Calculated properties

InBPSb (Pmm2)
functional: PBEsol
density of states within about 0.2 eV of the Fermi energy: 0.259 states/eV per atom

La2AuO2 (I4/mmm)
functional: r2SCAN
enthalpy of formation: -2.76 eV atom⁻¹

MgZnTe2 (I-42d), +1% biaxial strain in the (110) plane
functional: HSEsol+SOC
calculated bandgap energy: 2.33 eV

LaAgSb2 (P4/nmm)
functional: r2SCAN
frequency of the lowest Γ-point optical mode (negative values denote imaginary frequencies): 40.15 cm-1